1. gas-phase reaction N(CH3)3 → CH3N(CH2)CH3 + H: r²SCAN+rVV10//PBE0-D3(BJ) (remark: not checked against measurements) 298 K enthalpy of reaction 366.0 kJ/mol